First-principles data

Ga2TeSe, ultrathin sheet, parallel bilayer, Se-on-Te stacking / HSE06@PBE / calculated electronic band gap 1.55 eV
ScSbTe3, sheet, two layers, turned 180°, Te over Te / r²SCAN+D3(BJ) / a 4.202 Å / average nearest-neighbor distance ⟨d_NN⟩ 2.932 Å / height difference Δz between the highest and lowest atoms 18.17 Å / distance between the centres of the two layers 11.06 Å
Bi2Se3, ultrathin sheet, bilayer, 180° twist, Se on top of Bi / HSE06 hybrid DFT / valence band maximum below the vacuum level 5.90 eV
Mg6O4SeS (space group P-3m1, no. 164), superlattice, 1/1 stacking / DFT (PBE) / calculated electronic band gap 0.00 eV
Pd2SiGe (space group Pmc21), 1 + 1 superlattice / DFT (PBEsol) / DOS near E_F (about ±0.4 eV) 0.262 states/eV per atom
Co2FeAl (space group P4/mmm, no. 123) / DFT (PBEsol) / calculated electronic band gap 0.00 eV
Al4V2ScHfSb4 (space group C222, no. 21), superlattice, 1/1 stacking / DFT-LDA / enthalpy of formation -0.18 eV atom⁻¹
TaS2, ultrathin sheet / DFT-LDA (remark: doubtful: it includes the strain energy of another functional's geometry) / enthalpy of formation -1.22 eV atom⁻¹
PtNiGe2 (space group Pmn21) / DFT-LDA / enthalpy of formation -0.43 eV atom⁻¹
SnZrSe2S2 (space group Pm, no. 6), superlattice, 1/1 stacking / DFT-LDA / DOS near E_F (about ±0.4 eV) 0.208 states/eV per atom
GaSb, ultrathin sheet / r²SCAN+D3(BJ) / a 3.494 Å / average nearest-neighbor distance ⟨d_NN⟩ 2.750 Å / height difference Δz between the highest and lowest atoms 5.695 Å
VNbAsP (space group Imm2) / PET-OMAD-S (machine-learned potential) / incompressibility 166 GPa
ZrLu (space group P-6m2, no. 187), superlattice, 1/1 stacking / r²SCAN+rVV10 / calculated electronic band gap 0.00 eV
Y2Ca2RbCsTe6 (space group Amm2, no. 38), superlattice, 1/1 stacking / MACE-MPA-0 (machine-learned potential) / enthalpy of formation -1.35 eV atom⁻¹
MoWN2 (space group P3m1), 2 + 2 superlattice / DFT (PBEsol) / volume 9.9 Å³ per atom
V2WTiO8 (space group P2, no. 3), superlattice, 2/2 stacking / SCAN / magnetization M 0.33 μ_B/atom
HfSeS (space group P3m1, no. 156), superlattice, 3/3 stacking / PBE+D3(BJ) / crystal density 7.013 g cm⁻³ / average nearest-neighbor distance ⟨d_NN⟩ 2.598 Å / a 3.661 Å / c lattice constant 17.72 Å / average distance d_avg from Se to the 3 nearest atoms 2.662 Å / average distance d_avg from S to the 3 nearest atoms 2.548 Å
WS2, ultrathin sheet, bilayer, 180° twist, S on top of S / DFT-LDA / electron affinity χ 4.14 eV
Mo2S2TeSe (space group R3m, no. 160), superlattice, 2/2 stacking / PET-OMat-S+D3(BJ) (machine-learned potential) / elastic modulus C44 20.34 GPa / isotropic Poisson ratio (VRH) 0.243
PbAg (space group P4/mmm, no. 123), superlattice, 1/1 stacking / EAM (force field) (remark: doubtful) / G_H 10.60 GPa / aggregate Young's modulus Y (VRH) 30.20 GPa / isotropic Poisson ratio (VRH) 0.425
GeSb2Te4, sheet, two layers, parallel, Te over Te / rev-vdW-DF2 / a 4.237 Å / average nearest-neighbor distance ⟨d_NN⟩ 2.980 Å / height difference Δz between the highest and lowest atoms 26.16 Å / distance between the centres of the two layers 15.03 Å
PdAg (space group P3m1, no. 156), superlattice, 4/4 stacking / SCAN / calculated electronic band gap 0.00 eV
GaAlSbAs (space group Pm), 1 + 1 superlattice / DFT (PBE) / crystal density 4.545 g cm⁻³ / average nearest-neighbor distance ⟨d_NN⟩ 2.560 Å / a 7.329 Å / b-axis length 4.232 Å / c lattice constant 7.331 Å / β (conventional cell) 109.5 degrees
PtNiZr2Ge2 (space group P-4m2, no. 115), superlattice, 3/3 stacking / PET-OMat-S (machine-learned potential) / volume 18.5 Å³ per atom